First-principles data

Ag at the Σ13 symmetric tilt grain boundary of fcc Cu with boundary plane (431) and tilt axis [-111], A = 0.98 nm² per solute
functional: r2SCAN
remark: this method missed its lab check
segregation energy from a substitutional site in bulk Cu (negative if bound) (most stable site): -0.64 eV